{"compound": "zinc-blende GaAs", "space_group": "F-43m", "system": "B on Ga's site next to a vacancy of Ga, charge 0, spin 3/2, about Cs symmetry, nucleus: As with 3 Ga at 2.46 Å, 3.89 Å from the atom with the most spin, mean of 2 alike", "method": "r²SCAN on HSE06 geometries", "remark": "the ground state is unsure", "quadrupole coupling eQVzz/h of ⁷⁵As [MHz]": 32.5, "net spin on the atom (in its Voronoi cell) [electrons]": 0.315}